Within GGA-PBEsol, a Co5 Cu2(11-20) slab (R-3m) (6.2 Å film) is found to have a work function of 4.58 eV.
A (001) film of nickel monosilicide (NiSi) (about 8 Å thick) was studied in LDA, where its work function equals 4.62 eV.
a Nb1 Sn1 Ta1(100) slab (I4mm) (3.5 Å film) was studied in HISS+SOC, where its work function equals 3.59 eV.
an Ag4 Au1(10-11) slab (R-3m) (4.9 Å film) was studied in GGA-PBEsol, where its work function equals 4.60 eV.
Within r²SCAN, a Fe1 Ta2 V1(110) slab (Fm-3m) (4.3 Å film) is found to have a work function of 4.53 eV.
The (100) surface of RhCoP (P4/nmm) (19.2 Å film) was studied in r2SCAN+rVV10, where its work function equals 5.05 eV.
Within rev-vdW-DF2, the (010) surface of TaW2B4 (Immm) (8.0 Å film) is found to have a work function of 5.19 eV.
a Mg2 Rh1(110) slab (Cmcm) (12.4 Å film) was studied in HSE, where its work function equals 3.26 eV.
The (100) surface of MgLaY (I4mm) (3.7 Å film) was studied in r²SCAN, where its work function equals 3.02 eV.
The (100) surface of YNi2Al2 (I4/mmm) (8.1 Å film) was studied in GGA-PBEsol, where its work function equals 4.13 eV.
a Co5 Fe1 Mn6(001) slab (Immm) (5.9 Å film) was studied in HISS (remark: doubtful), where its work function equals 3.80 eV.
A sheet of Pt3 S3 Se7 V2 was studied in GGA-PBEsol (remark: doubtful: it relaxed to a cell whose proportions differ from the given one's by over 8%), where its work function equals 4.87 eV.